Simulation summary

When SrPbTiSnO₆ (space group F4̄3m) is calculated with GGA-PBE (remark: doubtful), the CBM effective mass is 0.45 m_e.